| Formula | Space group | Case | Method | Formation energy [eV/atom] |
|---|---|---|---|---|
| Rb$_{2}$NaZn$_{2}$H$_{5}$C$_{4}$O$_{14}$ | P2$_{1}$/c | - | r²SCAN | -1.6 |
| Ca3Se2S | Immm | - | r²SCAN | -2.4 |
| Sc$_{4}$Ti$_{3}$O$_{12}$ | R$\bar{3}$ | - | r²SCAN | -3.5 |
| β-dizirconium oxide phosphate | - | - | r2SCAN+rVV10 | -3.1 |
| K2ZnO2 | Ibam | - | r2SCAN+rVV10 | -1.5 |
| NaMgP | P4/nmm | - | r²SCAN | -0.8 |
| SmSbO$_{4}$ (samarium orthoantimonate) | P2$_{1}$/c | - | r²SCAN | -2.6 |
| Zn$_{2}$GeSe$_{4}$ | I$\bar{4}$2m | - | r²SCAN | -0.6 |
| kesterite Cu$_{2}$BeSnS$_{4}$ | - | - | HSE | -0.6 |
| CuIn$_{3}$Sb$_{2}$Te$_{2}$ | Cmm2 | - | r2SCAN+rVV10 | -0.2 |
| Sr$_{2}$NiTeO$_{6}$ | P$\bar{1}$ | - | r²SCAN | -2.1 |
| TlHgAsS$_{3}$ | Cmce | - | r2SCAN+rVV10 | -0.3 |
| NaBa$_{16}$Cu$_{15}$O$_{24}$ | Cm | - | r2SCANh | -1.9 |
| Bi$_{3}$Cd$_{5}$O$_{12}$ | R$\bar{3}$ | - | r²SCAN | -1.1 |
| YWN2 | P-1 | - | r²SCAN | -1.1 |
| ThPd$_{5}$Al$_{2}$ | I4/mmm | - | r²SCAN | -0.9 |
| Cu$_{2}$InBSe$_{4}$ | I$\bar{4}$ | - | r²SCAN | -0.3 |
| BiScO$_{4}$ | Cmmm | - | HSE | -2.0 |
| NbPd$_{4}$Pt$_{4}$ | I4/mmm | - | MS2 | -0.4 |
| Ca$_{2}$WO$_{5}$ | P2$_{1}$/c | - | r2SCAN+U | -2.9 |
| In$_{3}$TeSe$_{3}$ | R$\bar{3}$ | - | r2SCAN+rVV10 | -0.5 |
| Cu$_{2}$MgSiSe$_{4}$ | I$\bar{4}$ | NM calculation | HSE | -0.7 |
| Ta$_{16}$C$_{8}$SbAs$_{7}$ | P$\bar{6}$m2 | - | GGA-PBEsol | -0.6 |
| Hf$_{5}$ZrOs$_{4}$ | P4/mmm | - | r²SCAN | -0.6 |
| TlAg$_{7}$Cr$_{8}$Zr$_{8}$S$_{32}$ | Fmm2 | - | r²SCAN | -1.2 |
| MgAg$_{3}$In$_{3}$ | Ia$\bar{3}$d | - | r²SCAN | -0.1 |
| YMg2Si2 | P-3m1 | - | r²SCAN | -0.4 |
| SrSn$_{3}$Se$_{4}$ | Pm$\bar{3}$m | - | r2SCAN+rVV10 | -0.9 |
| La$_{3}$O$_{3}$Se | R$\bar{3}$ | - | r²SCAN | -3.3 |
| InGaTe | R$\bar{3}$m | - | r2SCAN+rVV10 | -0.2 |
| Mn$_{4}$FeGa | Cmmm | NM calculation | r²SCAN | 0.5 |
| NaGaTe2 | I4/mcm, tetragonal | - | HSE | -0.7 |